| formula | symmetry | system | functional | remark | result |
|---|---|---|---|---|---|
| Ni$_3$ReTe$_8$ | P$\bar{3}$m1 | - | DFT-r2SCAN | - | shear modulus 15 GPa; Young's modulus 40 GPa |
| Cs$_3$Ti$_8$O$_{16}$ | C2/m | - | DFT-r2SCAN | the magnetic order is undecided | net moment 0.11 μB per atom |
| Pr5Si4 | P6/mmm | - | DFT-r2SCAN | - | bulk modulus 68 GPa |
| CdI2-type MnI$_2$ | - | - | r2SCAN+rVV10 | - | exfoliation energy 12.4 meV/Å² |
| CuZn$_2$AlTe$_4$ | I$\bar{4}$2m | - | HSE06 with spin-orbit coupling | - | excess of the least direct gap over the band gap by HSE06 with spin-orbit coupling 0.00 eV; narrowing of HSE06's band gap by spin-orbit coupling 0.25 eV |
| Ti2TcFe | R-3m | (11-26) surface | DFT-r2SCAN | - | surface energy 2.74 J/m² |
| LuBiSc$_2$(BO$_3$)$_4$ | P1 | (001) face | DFT-r2SCAN | - | surface energy 0.85 J/m² |
| Rb$_6$K$_2$Na$_3$InAl$_4$F$_{24}$ | R$\bar{3}$m | - | derived from HSE06, and from the study of self-trapping (r2SCAN, with the carrier's self-interaction removed), with any spin-orbit correction | - | theoretical band gap, with any spin-orbit shift, less the depth of the self-trapped hole's level 1.68 eV |
| Cs$_8$Sn$_7$PoI$_8$O$_{48}$ | P3 | - | r2SCANh | - | theoretical band gap with spin-orbit coupling 3.20 eV; energy above competing phases 53 meV/atom |
| BaSrO$_2$ | R$\bar{3}$m | - | DFT-r2SCAN | - | density 5.56 g/cm³; energy above competing phases 23 meV/atom; cohesive energy 5.21 eV/atom |
| Cu5S3 | C2/m | - | DFT-PBEsol | - | volume 15.4 Å³ per atom |
| MgP$_2$H$_4$ | I$\bar{4}$2d | - | DFT-HSE06 | - | volume 22.1 Å³ per atom |